Computed values

Compound & Case & Theory & Remark & Segregation energy from an interstitial site in bulk W (negative if bound) (most stable site) [eV] \\
\hline
N at the Σ3 (112)[1-10] symmetric tilt grain boundary in bcc W & one solute atom per 0.74 nm² & r2SCAN & this method missed its lab check & -1.84 \\